Calculated properties

At the r²SCAN level, a Zn atom (bonded to 5 O; 3.91 Å from the defect) at interstitial H (charge -1; as H on metal; nearest metals Ga at 1.7 Å, Zn at 1.8 Å, Zn at 2.6 Å, In at 3.0 Å and Ga at 3.1 Å) in amorphous InGaZnO4 (cooled at 270 K/ps) (remark: not checked against measurements; a learned potential made the glass; usually not the lowest form at this charge; without the cell's charged background, about 0.2 eV higher per unit of positive charge; with the core hole its sign may differ) shows an initial-state contribution to the Zn 1s binding energy shift from the average over Zn atoms in the defect-free film of 0.28 eV and an initial-state Zn 1s core-level shift (CLS) from the same atom's binding energy in the pristine structure of 0.01 eV.